compound	space group	case	functional	remark	result
diamond cubic Si	Fd-3m	Bi on Si's site next to interstitial N, charge 0, atom: Bi with 4 Si at 2.62 to 2.83 Å, part of the defect	PBEsol ΔSCF on r²SCAN geometries	such values missed their lab check, which had only other elements; one k-point can split like atoms by about 0.3 eV; the frozen core may make Bi's shifts too large	core-level Bi 4f binding-energy shift (relative to Bi on Si's site at charge +1) -0.79 eV
Li2AgAl	F-43m, #216	r2SCAN structure	LAK + Boltzmann transport with a constant mean free path	not checked against measurements	transverse orbital magnetoresistance Δρ/ρ (averaged over three axes, with field times mean free path at 100 T nm) 0.48 %; transverse orbital magnetoresistance Δρ/ρ (averaged over three axes, with field times mean free path at 1000 T nm) 17 %; longitudinal orbital magnetoresistance Δρ/ρ (averaged over three axes, with field times mean free path at 100 T nm) 0.23 %; longitudinal orbital magnetoresistance Δρ/ρ (averaged over three axes, with field times mean free path at 1000 T nm) 8.4 %